Formula & Space group & Functional & Result \\
\hline
YNb3(PO4)6 & R3 & r2SCAN & avg. Bader charge (Y) 2.39 e; avg. Bader charge (Nb) 3.03 e; avg. Bader charge (P) 3.91 e; avg. Bader charge (O) -1.46 e \\
CGaTi3 & Cmcm & r2SCAN & avg. Bader charge (Ti) 1.27 e; avg. Bader charge (Ga) -1.63 e; avg. Bader charge (C) -2.19 e \\
Cl6CuFr2In & Fm-3m & r2SCAN+rVV10 & avg. Bader charge (Fr) 0.88 e; avg. Bader charge (Cu) 0.78 e; avg. Bader charge (In) 1.66 e; avg. Bader charge (Cl) -0.70 e \\
Sc4Ni2PtCu & R-3m & r2SCAN & avg. Bader charge (Sc) 1.54 e; avg. Bader charge (Ni) -1.33 e; avg. Bader charge (Pt) -2.18 e; avg. Bader charge (Cu) -1.34 e \\